Simulation summary

We ran DFT (LDA) on tetragonal AgIn6Bi in P4/mmm and found that its computed band gap is 0.00 eV.